First-principles data

Task: estimate the DFT-HSE06 result for AgPbOBr (P4/nmm).
Answer: calculated band gap Eg 1.19 eV